Simulation summary

TiMo<sub>3</sub>S<sub>7</sub>Se (Pm, #6), neutral vacancy on the S sublattice (VS) (site 7 of 7), vs. pure elements, 24 atoms/cell by rVV10 -> formation energy 3.19 eV